Calculated properties

1. InGa2PAs2 (space group P3m1): TPSS (remark: doubtful: it includes the strain energy of another functional's geometry) enthalpy of formation -0.3 eV atom⁻¹